First-principles data

| Compound | Space group | Method | Result | experiment |
|---|---|---|---|---|
| rhombohedral ScTiO₃ | #148 | r2SCAN+U | ∂Eg/∂p -7.8 meV/GPa; calculated change in band gap per unit volumetric strain 1.52 eV; calculated logarithmic volume derivative of the minimum direct bandgap 1.10 eV; normalized volume derivative of the magnetic moment, (V/M)(dM/dV) 0.27; bulk modulus 196 GPa | - |
| monoclinic CaAgScTe₃ | #12 | r2SCAN+rVV10 | ∂Eg/∂p -47.8 meV/GPa; calculated change in band gap per unit volumetric strain 2.34 eV; calculated logarithmic volume derivative of the minimum direct bandgap 1.76 eV; bulk modulus 48.9 GPa | - |
| orthorhombic BaGd₂S₄ | #62 | r2SCAN+rVV10 | ∂Eg/∂p -45.5 meV/GPa; calculated change in band gap per unit volumetric strain 2.72 eV; calculated logarithmic volume derivative of the minimum direct bandgap 2.72 eV; normalized volume derivative of the magnetic moment, (V/M)(dM/dV) 0.01; bulk modulus 59.7 GPa | - |
| Mn2FeCr3O8 | R-3m | r2SCAN+U | ∂Eg/∂p -12.9 meV/GPa; calculated change in band gap per unit volumetric strain 2.37 eV; calculated logarithmic volume derivative of the minimum direct bandgap 2.37 eV; normalized volume derivative of the magnetic moment, (V/M)(dM/dV) 0.19; bulk modulus 183 GPa | - |
| NaCoF3 | Pnma | r2SCAN+U | ∂Eg/∂p -14.9 meV/GPa; calculated change in band gap per unit volumetric strain 1.13 eV; calculated logarithmic volume derivative of the minimum direct bandgap 1.16 eV; normalized volume derivative of the magnetic moment, (V/M)(dM/dV) 0.04; bulk modulus 75.9 GPa | - |
| Ni2PtS6 | C2/m | r2SCAN+rVV10 | ∂Eg/∂p -174 meV/GPa; calculated change in band gap per unit volumetric strain 5.63 eV; calculated logarithmic volume derivative of the minimum direct bandgap 2.89 eV; bulk modulus 32.4 GPa | - |
| NbV3O8 | Cm | r2SCAN+U | ∂Eg/∂p -13.5 meV/GPa; calculated change in band gap per unit volumetric strain 2.25 eV; calculated logarithmic volume derivative of the minimum direct bandgap 1.87 eV; normalized volume derivative of the magnetic moment, (V/M)(dM/dV) 0.31; bulk modulus 166 GPa | - |
| hexagonal titanium(IV) sulfide | #186 | r2SCAN+rVV10 | ∂Eg/∂p -42.6 meV/GPa; calculated change in band gap per unit volumetric strain 1.35 eV; calculated logarithmic volume derivative of the minimum direct bandgap 0.63 eV; bulk modulus 31.6 GPa | TiS2 (P-3m1): bulk modulus = 45.9 GPa |